DFT results

| crystal | space group | case | functional | remark | result |
|---|---|---|---|---|---|
| AgCuNiSn | Ama2 | (010) face, film thickness 8.9 Å | LDA | doubtful: it includes the strain energy of another functional's geometry | E_surf 1.1 J m-2 |
| F3Tl | Pnma | (010) face, film thickness 7.1 Å | PBEsol | - | ionization potential (IP) 9.6 eV |
| Ag2NbPd5 | Fmmm | - | MACE-MPA-0 (machine-learned potential) | - | volume 16 A^3/atom |
| AsScY | P4/nmm | (101) face, film thickness 14.4 Å | PET-OMAD-S (machine-learned potential) | - | E_surf 1.3 J m-2 |
| TaNbP2 | Pc | (010) surface, 4.7 Å film | SCAN+rVV10 | doubtful | vacuum work function 4.7 eV |
| ScZn3Zr | Cmcm | - | PBEsol | - | bulk elastic modulus 98 GPa |
| Cu2Ni | P-3m1 | - | HSE12s | - | computed VBM–CBM gap 0.0 eV |
| Cu2GaInSe2Te2 | C2 | (100) face, film thickness 11.8 Å | HSE06 | - | ionization potential (IP) 5.2 eV |